According to DD-r2SCAN + one-dimensional multiphonon theory with HSE06 coupling, a La–H defect pair (La_{Hf}–H_{i}) in m-hafnium oxide (μ_tot(q = -1) = 1 μB, μ_tot(q = -2) = 0 μB, q = -1 in a metastable atomic configuration) (remark: one charge is never the lowest (negative U); depends on where the coupling is taken; such values missed their lab check badly, and real capture can be far faster) has an electron trapping cross-section at 300 K, direct multiphonon mechanism, trap charge -1 before capture of 1.1e-20 cm².